[r2SCAN+rVV10] triclinic NaCr4Rh(CO)20(C2HNF2)3(CN)F2 (space group P1): volume = 13.0 Å³/atom
[r²SCAN] orthorhombic Al4 As4 Te1 Zn1 (space group Cmc2_1): volume = 23.9 Å³/atom
[r²SCAN] rhombohedral Hf2 N5 Sr1 Ta2 (space group R-3m): net magnetic moment = 0.00 μB/atom
[band alignment in G0W0 (on r2SCAN's bands)] CaMoS4 (space group C2/m), (001) surface: ionisation energy by G0W0 at the most stable face = 7.53 eV, electron affinity by G0W0 = 5.14 eV
[GGA-PBEsol] tetragonal Ba1 Cu1 Ge1 N1 (space group P4/nmm): shear modulus = 29 GPa, Young's modulus = 78 GPa
[r²SCAN] monoclinic Cs4 Cu1 O3 Rb1 (space group C2/m): formation energy = -1.09 eV/atom
[r2SCAN+rVV10] rhombohedral As1 Ba2 Cl1 (space group R-3m), (0001) face (remark: about 0.6 eV less on a face of like energy): semilocal ionisation energy = 3.95 eV, semilocal electron affinity = 2.72 eV
[r²SCAN] monoclinic N6 Sc2 Zr3 (space group C2/m), point defect V_N^×, N-rich limit: formation energy = 2.87 eV
[HSEsol] orthorhombic Cd1 Cs3 Cu3 Mg2 Te6 (space group F222): formation energy = -0.84 eV/atom
[r²SCAN] hexagonal Pd3 Pt3 Si1 Sn2 (space group P-62m): volume = 16.3 Å³/atom
[r2SCAN+rVV10, at 300 K with vibrations] CsLi2TlTiO4 (space group Ima2): volume at 300 K with vibrations by r2SCAN = 15.87 Å³ per atom
[r2SCAN+D4] h-boron nitride: shear modulus = 99 GPa, Young's modulus = 242 GPa; vs lab value: Young's modulus 85.5 GPa (hexagonal, ceramic, 298 K, hot-pressed, parallel to pressing direction); BN (cubic, F-43m): shear modulus 409 GPa